crystal; space group; case; theory; remark; result; measured
chalcopyrite-type ZnGeP2; -; (110) facet, 9.7 Å film; SevenNet-0 (machine-learned potential); -; surface formation energy 0.60 J/m²; -
orthorhombic TaW2MoS8; Pmm2, no. 25; -; r2SCAN+D3(BJ); -; "lattice constant a 3.210 angstrom; b 12.26 angstrom; c 5.566 angstrom"; -
zinc-blende ZnSe; F-43m; Al substituting for Zn, 1 in 16; DFT (LDA); doubtful: it includes the strain energy of another functional's geometry; substitution energy E_sub 0.66 eV; -
γ-Ni; -; (001) facet, 3.5 Å film; CHGNet 0.3.0 (machine-learned potential); -; surface formation energy 2.13 J/m²; Ni (Fm-3m): mean surface energy 2.28 J/m² (solid-vapor surface)